DFT results

Compound; Theory; Remark; Result
Ru on Mo's site in free-standing monolayer 2H-MoS2; HSE06; "a hybrid suits the metal reservoir poorly; a lower bound, as the guest's own compounds aren't counted; not checked against measurements"; "uncharged-defect formation energy (Mo-rich, μ_Ru from bulk hcp Ru) 2.83 eV; uncharged-defect formation energy (S-rich, μ_Ru from bulk hcp Ru) -0.09 eV"
Sb_S in free-standing monolayer 2H-WS₂; rev-vdW-DF2; "a lower bound, as the guest's own compounds aren't counted; not checked against measurements"; "E_form (neutral, W-rich, solid Sb reservoir) 1.50 eV; E_form (neutral, S-rich, solid Sb reservoir) 2.75 eV"
Cu on Se's site in free-standing monolayer 2H-WSe2; rev-vdW-DF2; not checked against measurements; formation energy when neutral (from fcc Cu and solid Se) 3.44 eV